Q: What does r2SCAN give for Ag2 Si1 Te4 Zn1 (I$\bar{4}$, No. 82)?
A: The frequency of the lowest Γ-point optical mode (negative values denote imaginary frequencies) is 28.03 1/cm.

Task: estimate the r2SCAN+SOC result for ordered Hf$_{0.5}$ZrTi$_{0.5}$N (Pm, No. 6).
Answer: V/N 15 Å3/atom

Q: What does r2SCAN give for Ca1 Cl1 O6 Rh1 (P312, No. 149) (remark: doubtful: two programs disagree under PBEsol)?
A: The average ε$_{∞}$ is 6.838 and the directionally averaged long-wavelength refractive index is 2.615.

Task: estimate the PBEsol result for Ge1 Ni2 Zr1 (P6$_{3}$/mmc, No. 194) (remark: without LO-TO splitting).
Answer: maximum zone-center phonon frequency (no LO-TO splitting) 258 1/cm

Q: What does r2SCAN+SOC give for CaAgCuSi2 (I-4m2)?
A: The V/N is 18 Å3/atom.

Task: estimate the r2SCAN result for Br2 Hg1 I2 Ti2 (C2/m, No. 12).
Answer: average distance from Br to its 3 nearest neighbors 2.738 Å and average distance from I to its 3 nearest neighbors 2.779 Å

Task: estimate the LAK result for YAgSn2S4 (P2/m) (remark: doubtful: it includes the strain energy of another functional's geometry).
Answer: formation energy per atom -0.9 eV per atom

Q: What does PBEsol give for Ge5 S2 Sn1 Te4 (Cm, No. 8) (under uniaxial strain of +1% in the [100] direction) (remark: without LO-TO splitting)?
A: The maximum zone-center phonon frequency (no LO-TO splitting) is 204 1/cm.

Task: estimate the GW (G₀W₀@r2SCAN) result for Ag2Ga2TeSe3 (C2) (on the lattice of Ag2Al2TeSe3).
Answer: theoretical band gap E$_{g}$ 1.4 eV

Task: estimate the HSE06 result for chalcopyrite copper gallium ditelluride (ε = +1.5% along [001], all other strain components zero) (remark: without LO-TO splitting).
Answer: maximum zone-center phonon frequency (no LO-TO splitting) 205 1/cm

Q: What does r2SCAN+D3(BJ)-ATM give for Ba2 Bi1 Na2 Sb1 (P$\bar{4}$m2, No. 115) (remark: doubtful)?
A: The hole effective mass (harmonic mean over directions) is 1.080 m_e.

Task: estimate the r2SCAN+rVV10 result for Ca2Ge4AsP3 (Pm) (+6.75% shear strain between [010] and [001]).
Answer: density of states within about 0.2 eV of the Fermi energy 0.068 states/eV per atom, energy relative to the unstrained structure 20.45 meV/atom and σ$_{shear}$ 4.638 GPa

Q: What does PBEsol+SOC give for Fe2 La1 Si2 (I4/mmm, No. 139)?
A: The density of states within about 0.2 eV of the Fermi energy is 0.687 states/eV per atom.

Task: estimate the PET-MAD-S 1.6+D3(BJ) (machine-learned potential) result for Al4 In1 N1 P4 (R3m, No. 160).
Answer: formation energy per atom -0.6 eV per atom

Q: What does r2SCAN give for C3 Mo1 Ta2 V3 (P3m1, No. 156)?
A: The density of states within about 0.2 eV of the Fermi energy is 0.430 states/eV per atom.

Q: What does r2SCAN give for La1 Sc1 Zn4 (P6/mmm, No. 191)?
A: The basal-plane resistivity due to electron-phonon scattering at room temperature is 44.57 μΩ-cm, the e-ph resistivity at room temperature (I ∥ c) is 66.63 μΩ-cm, the electron-phonon coupling constant λ is 0.532 and the 300 K electron mean free path is 4.141 nm.